Computed values

Calculations on a Zn atom (bonded to 3 O; to 4 O without the defect; 2.60 Å from the defect) at an O vacancy (charge +2; the missing O was bonded to 2 Ga and 1 Zn; nearest metals Ga at 2.1 Å, Zn at 2.6 Å, Zn at 3.0 Å, Ga at 3.3 Å and Zn at 3.4 Å) in amorphous Ga-Zn oxide (Ga:Zn = 1:5) with r2SCAN (remark: not checked against measurements; a learned potential made the glass; without the cell's charged background, about 0.2 eV higher per unit of positive charge; with the core hole its sign may differ) yield a Zn 1s binding energy shift without final-state effects, relative to the Zn average in the defect-free film of 0.99 eV and a defect-induced initial-state shift in the Zn 1s binding energy of the same atom of 1.07 eV.

With r2SCAN, we obtain for a Zn atom (bonded to 4 O; 3.82 Å from the defect) at an O vacancy (charge 0; the missing O was bonded to 1 Ga and 2 Zn; nearest metals Zn at 1.3 Å, Ga at 1.6 Å, Ga at 2.8 Å, Zn at 2.9 Å and Zn at 3.4 Å) in amorphous multicomponent oxide with In, Ga and Zn cations in a mole ratio of 1:3:6 (remark: not checked against measurements; a learned potential made the glass; with the core hole its sign may differ) a Zn 1s binding energy shift without final-state effects, relative to the Zn average in the defect-free film of 0.03 eV and a defect-induced initial-state shift in the Zn 1s binding energy of the same atom of 0.07 eV.

With r2SCAN, we obtain for a Zn atom (bonded to 4 O; 3.70 Å from the defect) at an O vacancy holding one H (charge -1; as H on metal; the missing O was bonded to 1 Ga and 2 Zn; nearest metals Ga at 1.7 Å, Zn at 2.0 Å, Zn at 2.3 Å, Zn at 2.8 Å and Ga at 3.6 Å) in gallium zinc oxide (amorphous, 1 Ga per 1 Zn) (remark: not checked against measurements; a learned potential made the glass; it may ionize in a larger cell; metals trap two of the electrons; without the cell's charged background, about 0.2 eV higher per unit of positive charge; with the core hole its sign may differ) a Zn 1s binding energy shift without final-state effects, relative to the Zn average in the defect-free film of -0.13 eV and a defect-induced initial-state shift in the Zn 1s binding energy of the same atom of 0.06 eV.

With r2SCAN, we obtain for a Zn atom (bonded to 4 O; 2.75 Å from the defect) at interstitial H (charge +1; as a hydroxyl; nearest metals In at 2.6 Å, In at 2.6 Å, In at 2.7 Å, Zn at 2.8 Å and Zn at 2.9 Å) in indium zinc oxide (amorphous, 2 In per 1 Zn) (remark: not checked against measurements; a learned potential made the glass; without the cell's charged background, about 0.2 eV higher per unit of positive charge; with the core hole its sign may differ) a Zn 1s binding energy shift without final-state effects, relative to the Zn average in the defect-free film of 0.04 eV and a defect-induced initial-state shift in the Zn 1s binding energy of the same atom of 0.06 eV.